DFT results

[rev-vdW-DF2] Ge in place of one Si atom 0.3 Å below the Si-terminated C49-TiSi2(021) surface, axes a < c < b (remark: the real surface would probably be partly covered by its own adatoms): height of Ge above the clean surface's top atoms = -0.11 Å, displacement of Ge from the lattice site = 0.16 Å, distance from Ge to the nearest Si = 2.56 Å, distance from Ge to the nearest Ti = 2.73 Å, Bader charge of Ge = -0.34 e, largest displacement of a host atom = 0.02 Å